OsAl (Pm-3m), Ti migration by the vacancy mechanism, starting from Ti on Os's site and a vacancy of Os, whose lowest pair has Ti moved to Al's site / r²SCAN / Bader charge of Ti (in the lowest state) 1.47 e / magnetic moment of Ti (in the lowest state) 0 μB / relaxation volume (in the lowest state) 3.9 Å³ / shortest Ti-Os distance (in the lowest state) 2.53 Å / shortest Ti-Al distance (in the lowest state) 2.81 Å
Ti interstitial in a-Al₃O₃N, q = +4, average of the lowest-energy sites of the cells / r²SCAN (remark: a learned potential made the glass) / Bader charge of Ti 2.22 e / net spin moment 0.0 μB